DFT results

r²SCAN predicts that Y3Rh2Sn3 in Cmcm, No. 63 has a minimum Rh–Sn interatomic distance of 2.63 angstrom, a minimum Y–Rh interatomic distance of 3.01 angstrom and a minimum Y–Sn interatomic distance of 3.16 angstrom. r²SCAN predicts that Eu2Mg(BO3)2 in C2/m, No. 12 has a minimum B–O interatomic distance of 1.37 angstrom, a minimum Mg–O interatomic distance of 2.07 angstrom and a minimum Eu–O interatomic distance of 2.57 angstrom. r²SCAN gives KCrSe2 in R3m, No. 160 a minimum Cr–Se interatomic distance of 2.58 angstrom and a minimum K–Se interatomic distance of 3.23 angstrom. r²SCAN gives CaRhPd in Imma, No. 74 a closest Rh–Rh contact distance of 2.63 angstrom, a minimum Rh–Pd interatomic distance of 2.69 angstrom and a minimum Ca–Pd interatomic distance of 3.10 angstrom.